Y<sub>4</sub>ZrZn<sub>5</sub> (P4/mmm) / r2SCAN / plasma energy ħω_p 3.23 eV / RMS Fermi velocity 3.40 ×10⁵ m/s / ρ<sub>0λ</sub> product 17.1 ×10⁻¹⁶ Ω m² / minimum unscreened plasma frequency 2.84 eV / maximum plasma energy ħω_p 3.41 eV / ρλ along the most favorable axis 16.1 ×10⁻¹⁶ Ω m²
YNi<sub>2</sub>B<sub>2</sub> (C2/c) / r2SCAN / C<sub>44</sub> 85.5 GPa / C<sub>55</sub> 91.0 GPa / C<sub>66</sub> 69.9 GPa / C<sub>15</sub> 3.5 GPa / C<sub>25</sub> -18.1 GPa / C<sub>35</sub> 5.5 GPa
Ca<sub>3</sub>Rh<sub>7</sub>B<sub>2</sub> (R-3m) / r2SCAN (remark: metallic, and in good metals electrons carry most of the heat) / ratio of bulk to shear moduli (K/G) 2.54 / longitudinal sound velocity 5.35 km/s / S-wave velocity V<sub>S</sub> 2.72 km/s / mean sound velocity v<sub>m</sub> 3.04 km/s / T<sub>D</sub> 363 K / minimum lattice thermal conductivity 0.96 W/m-K
UH2Cl2 (R-3m) / r2SCAN+rVV10 / n-type DOS effective mass 6.5 m0 / 300 K effective density of conduction-band states N<sub>C</sub> 4.2e+20 cm⁻³ / energy difference from the first conduction band to the next with the same spin 0.28 eV / separation between E<sub>c</sub>↑ and E<sub>c</sub>↓ 0.89 eV / hole effective mass 2.7 m0 / hole density-of-states effective mass 3.7 m0
CoPtF6 (R-3) / r2SCAN+U / minimum platinum–fluorine bond distance d<sub>min</sub> 1.95 Å / minimum cobalt–fluorine bond distance d<sub>min</sub> 2.02 Å
Cu<sub>2</sub>GaSnTe<sub>4</sub> (I-42m) / r2SCAN+rVV10 / ratio of absorption cross-section to particle volume for a small sphere suspended in water at wavelengths of 400 to 700 nm 9.2 μm²/μm³ / ratio of absorption cross-section to particle volume for a small sphere suspended in water at wavelengths of 700 to 1350 nm 4.9 μm²/μm³
FeNi2Rh (I-4m2) / r2SCAN / electric field gradient (EFG) V<sub>zz</sub> at iron nuclei -3.21 ×10²¹ V/m² / electric field gradient asymmetry η at the iron nucleus 0.00 / electric field gradient (EFG) V<sub>zz</sub> at rhodium nuclei 0.74 ×10²¹ V/m² / electric field gradient asymmetry η at the rhodium nucleus 0.00
RbLaPd2H6 (C2/c) / r2SCAN shifted to the HSE06 gap / refractive index extrapolated to infinite wavelength 2.55 / electronic dielectric constant 6.48 / refractive index at 589 nm 2.99 / optical anisotropy Δn in the long-wavelength limit 0.469 / optical birefringence at 589 nm 1.676 / energy at which direct absorption first reaches 1 per micrometre 1.51 eV